Calculated properties

We ran r2SCAN on HSE06 geometries on a C(O)-H(i) pair in HfO2 [No. 29] (charge 0, spin 1/2, on the O site with 3 Hf at a mean 2.10 Å, about C1 symmetry, nucleus: C with 1 H at 1.10 Å and 3 Hf at 2.14 to 2.29 Å, part of the defect and with the most spin) (remark: this charge is never the stable one; the electron may be partly the host's own) and found that its net spin on the atom (in its Voronoi cell) is 0.647 electrons.